First-principles data

We ran r²SCAN+rVV10 on a rearranged, initially bare monoclinic ZrO2(001) surface at an adsorbed HBr coverage of 0.9 nm⁻² (1.07 nm² slab cell) and found that its mean Bader charge (added H bonded to 1 O) is 0.60 e and its mean H-O bond length (added H bonded to 1 O) is 0.962 Å.
When initially bare MgO(100), after replacing 11.4 O per nm² by S (1.41 nm² cell) is calculated with r²SCAN+rVV10 (remark: a rebuilt layer, which a real surface needn't reach; the slab may be too thin), the mean Bader charge (added S bonded to 5 Mg, with at least one of those over 0.6 Å above it) is -1.70 e and the mean S-Mg bond length (added S bonded to 5 Mg, with at least one of those over 0.6 Å above it) is 2.516 Å.
When β-Si3N4(10-10) with 4.5 NH2 and 4.5 NH per nm², after adsorbing 1.5 HCl per nm² (1.32 nm² cell) is calculated with r²SCAN+rVV10, the mean Bader charge (added H bonded to 1 N) is 0.47 e and the mean H-N bond length (added H bonded to 1 N) is 1.030 Å.
When Br adsorbed on clean Nb(110), coverage 1.1 nm⁻² (0.92 nm² slab cell) is calculated with r²SCAN+rVV10, the mean Bader charge (added Br bonded to 4 Nb) is -0.66 e and the mean Br-Nb bond length (added Br bonded to 4 Nb) is 2.869 Å.
When fluorinated anatase TiO2(101), with 5.2 terminal F and 5.2 bridging F per nm², after adsorbing 3.4 HF per nm² (1.16 nm² slab cell) is calculated with r²SCAN+rVV10 (remark: a rebuilt layer, which a real surface needn't reach), the mean Bader charge (added F bonded to 1 Ti) is -0.62 e and the mean F-Ti bond length (added F bonded to 1 Ti) is 1.778 Å.
We ran r²SCAN+rVV10 on α-quartz SiO2(10-10) with 7.6 vicinal silanols per nm², after adsorbing 4.6 HCl per nm² (1.31 nm² slab cell) and found that its mean Bader charge (added Cl bonded to 1 H) is -0.43 e and its mean Cl-H bond length (added Cl bonded to 1 H) is 1.326 Å.